Computed values

crystal & system & theory & remark & H(298 K) − ΣH(free reactants, 298 K) [kJ mol⁻¹] \\
\hline
pre-reactive complex for gas-phase ligand exchange between WH$_{3}$Cl$_{3}$ and AlH$_{3}$ to form WH$_{4}$Cl$_{2}$ and AlH$_{2}$Cl & in the singlet electronic state & PW6B95-D3(BJ)//ωB97X-D3(BJ) & not checked against measurements & -125.8 \\